DFT results

When the hydrolytic ring opening of the silicon nitride model cluster SiF2NH(SiH2NH) at the Si–N bond of SiF2-NH with H3PO4 assistance in aqueous solution (with 3 extra explicit water molecules and 1 M etchant, via an associative route) is calculated with LC-ωPBE-D3(BJ)/SMD//B3LYP-D4 (remark: this method missed its lab check; in ωB97M-V/SMD it lies below a neighboring minimum, so is no barrier from that side), the relative Gibbs energy of TS4 (hydrogen transfer, 25 °C, separated reactants taken as zero) is -41.7 kJ/mol.

When an unsupported 5-cation-layer ZrO2 (111) slab cleaved from the cubic Fm-3m phase (with 2 NH in place of 2 O per face in a 45 Å² surface unit cell) is calculated with r2SCAN on r2SCAN+rVV10 geometries (remark: not checked against measurements; the film left that phase as it relaxed, and what it became depends on the search; the bare film was held to its symmetry), the substitution energy relative to the clean slab, per O replaced by NH, with NH3 as reactant and H2O as by-product (negative if exothermic) is 0.851 eV.

When tin-doped HfO2, monoclinic P21/c polymorph, 6.25% cation-site doping (in-plane lattice fixed to the polar phase's (111) plane at +2% biaxial strain, most stable orientation of this phase, one Hf30Sn2O64 special quasirandom structure) is calculated with HSE06 on r2SCAN+rVV10 geometries (remark: not checked against measurements), the highest occupied level relative to that of the polar Pca2_1 film, aligned at the anions is -0.13 eV and the conduction-band offset relative to the polar Pca21 film (anion-aligned) is -0.09 eV.

When the neutral complex [VO(C6H6O7)(OH)(H2O)] in water (distorted octahedral, singlet, ligand bound by 1 alcohol O and 2 carboxyl O, protonated at carboxyl O ×2; ligand, in any protonation state: citrate) is calculated with B3LYP-D4/C-PCM with no outer waters, the internuclear distance between the most positively charged H and the O bonded to it is 0.973 angstrom, the zero-point energy correction is 454.2 kJ/mol and the coordination number of V is 6.

When a hydrogen–oxygen defect pair (H_i–O_i) in 4H-CSi (net spin moment: 1 μB for charge 0, 0 μB for charge -1, metastable defect configuration for charge -1) is calculated with HSE06 (remark: one charge is never the lowest (negative U); one charge would lose its carrier to a band; such energies were too low in their lab check), the optical ionization energy (vertical) for electron detrapping from charge -1 is 0.69 eV and the Eem^vert (h⁺ capture, initial q = -1) is 2.45 eV.

We ran HSE06 on cobalt replacing hafnium in zircon-type HfO4Si (charge -2, spin 3/2, about Cs symmetry, nucleus: O with 1 Si at 1.60 Å, 1 Co at 2.05 Å and 1 Hf at 2.16 Å, 2.05 Å from the atom with the most spin) and found that its a_iso(¹⁷O) is -16.4 MHz, its uniaxial hyperfine constant b of the oxygen-17 nucleus (A∥ = a + 2b) is -2.19 MHz, its net unpaired spin inside the atomic Voronoi polyhedron is 0.030 electrons, its l = 0 projected spin population in the atom's PAW sphere is 0.005 electrons and its PAW-sphere p spin population of the atom is 0.021 electrons.

When the aqueous etch step in which HF breaks the Si-O bond of the Sn-silicate cluster SiF3-OSn(OH)3 (with 3 extra explicit water molecules and 1 M etchant, via an associative route) is calculated with ωB97M-V/SMD//B3LYP-D4 (remark: this method missed its lab check; includes the metal's uptake of water; the metal may hold too few waters; forms with a further bridge, which can be much lower, were left out), the free energy of the pre-reaction complex with respect to the isolated reactants at 25 °C is -43.5 kJ/mol, the first transition-state free energy with respect to infinitely separated reactants (silicon–fluorine bond formation and hydrogen transfer, 25 °C) is -26.8 kJ/mol, the relative Gibbs energy of intermediate 1 (adduct, 25 °C, separated reactants = 0) is -52.3 kJ/mol, the G(TS2, 2 H transfers) − G(separated reactants) at 25 °C is -29.1 kJ/mol, the Gibbs free energy change from the separated reactants to the second intermediate, an adduct, at 25 °C is -45.5 kJ/mol and the G_rel of the 3rd TS (Si-O bond-forming step, T = 25 °C, zero at separated reactants) is -34.5 kJ/mol.

We ran r2SCAN+rVV10 on layered hexagonal (held flat) GaN with Be on 4.17% of the cation sites and Zr on 4.17% of the cation sites (stress-free, one quasi-random Ga44Be2Zr2N48 cell) (remark: not checked against measurements) and found that its relative energy (wurtzite phase = 0) is 429.2 meV per formula unit.

When a Ga atom (bonded to 4 O; 3.25 Å from the defect) at an O vacancy holding one H (charge +1; as H on metal; the missing O was bonded to 3 In; nearest metals In at 2.0 Å, In at 2.1 Å, In at 2.3 Å, Zn at 2.8 Å and Ga at 3.3 Å) in amorphous oxide with a metal composition of In:Ga:Zn = 3:1:1 is calculated with HSE06 on r2SCAN geometries (remark: such values missed their lab check; a learned potential made the glass; includes a lasting rearrangement of the glass), the quadrupole interaction constant C_Q of the ⁷¹Ga nucleus is -18.2 MHz.

When the reaction AlH3(N(CH3)3)* → AlH2(N(CH3)3)* + H* on a rhodium (111) surface precovered with 11.9 Al nm⁻² (cell cross-section 1.01 nm^2) is calculated with harmonic transition-state theory on rev-vdW-DF2 (remark: this method missed its lab check on clean surfaces' barriers; the barrier may be too high, as the path starts above the reactants' lowest state; the surface itself rearranges; the layer rearranges into a higher form than its reference, and a lower one may exist; the search may have missed a lower arrangement of the layer; may be too fast, as any rise to the separated fragments isn't counted), the log10(kf/s⁻¹) at 200 °C is 6.6, the log10(kf/s⁻¹) at 300 °C is 7.7, the log10(kf/s⁻¹) at 400 °C is 8.5 and the log10 of the fraction of gas-phase collisions with the surface that lead to reaction at 300 °C is 0.0.

We ran HSE06 on a silicon–zinc defect pair (Si_Ga–Zn_Ga) in β-Ga2O3 (C2/m) (charge +1, spin 1/2, on the Ga site with 4 O at a mean 1.84 Å and the Ga site with 4 O at a mean 1.84 Å, about C1 symmetry, nucleus: O with 2 Ga at 1.91 to 2.03 Å and 1 Zn at 2.02 Å, with the most spin) and found that its a_iso(¹⁷O) is -69.3 MHz, its uniaxial hyperfine constant b of the oxygen-17 nucleus (A∥ = a + 2b) is -113 MHz, its eQV_zz/h at the ¹⁷O nucleus is -9.82 MHz, its asymmetry of the EFG tensor is 0.29, its net unpaired spin inside the atomic Voronoi polyhedron is 0.724 electrons and its l = 0 projected spin population in the atom's PAW sphere is 0.014 electrons.

When an O atom (bonded to 3 In and 1 Zn; 3.25 Å from the defect) at an O vacancy with one H 2.7 Å away (charge -1; as H on metal; the missing O was bonded to 2 In and 2 Zn; the metals nearest to the vacant site are In at 1.7 Å, Zn at 1.9 Å, In at 2.0 Å, Zn at 2.7 Å and Ga at 3.6 Å) in amorphous oxide with a metal composition of In:Ga:Zn = 5:1:6 is calculated with HSE06 on r2SCAN geometries (remark: such values missed their lab check; a learned potential made the glass; it may ionize in a larger cell; metals trap two of the electrons, and in HSE06 such forms are almost never as stable as charge +1), the ¹⁷O quadrupole coupling constant (C_Q) is -1.68 MHz.

When an O atom (bonded to 1 Ti at 2.00 Å and 2 Hf at 2.00 to 2.04 Å; 4.1 Å from the defect's centre; 2.0 Å into the amorphous HfO2 from the electrode's outer plane) at a C vacancy (2.0 Å into the electrode from the electrode's outer plane) in a stack of amorphous HfO2 between Ti3AlC(001) electrodes is calculated with LAK ΔSCF on r2SCAN geometries (remark: atoms' shifts narrowly missed their lab check; one small model of the interface; the stack's own moments are left out; the shift's zero is unsure by a few tenths of an eV), the O 1s core-level shift (CLS) referenced to the average binding energy 3 to 5.5 Å from the metal in amorphous HfO2 with the defect absent is -0.65 eV.

When a Ga atom (bonded to 4 O; 3.39 Å from the defect) at an O vacancy holding one H (charge +1; as H on metal; the missing O was bonded to 3 Ga; nearest metals Ga at 1.7 Å, Ga at 2.3 Å, Ga at 2.5 Å, Ga at 2.9 Å and Ga at 3.3 Å) in Ga-Zn-O in the amorphous phase (Ga:Zn at. ratio 5:1) is calculated with HSE06 on r2SCAN geometries (remark: such values missed their lab check; a learned potential made the glass; the sign means little, as η is near 1), the quadrupole interaction constant C_Q of the ⁷¹Ga nucleus is -11.9 MHz.

We ran HSE06 on C on Si's site near the interface of SiO2 on 4H-SiC(11-20) (0.6 Å into the amorphous SiO2 from interface 2, at a site bonded to 1 C + 3 O) (remark: one site in one model; involves a charge that breaks a bond of the interface's own; this method missed its lab check) and found that its isotropic C-13 hyperfine coupling of the atom with the most spin at charge state -1 is 105.2 MHz.

When SiI3OCH3(ads) → SiI2OCH3(ads) + I(ads) on NbSi2(10-12) (Si termination, O precoverage 11.7 nm⁻²) (cell cross-section 1.53 nm^2) is calculated with r2SCAN+rVV10//rev-vdW-DF2 (remark: the same calculation in rev-vdW-DF2 missed its lab check on clean surfaces' barriers; the surface itself rearranges; the layer has a lower arrangement that the search missed; the layer rearranges into a higher form than its reference, and a lower one may exist; may include a further rebuilding of the surface), the activation barrier relative to the adsorbed reactant is 0.82 eV.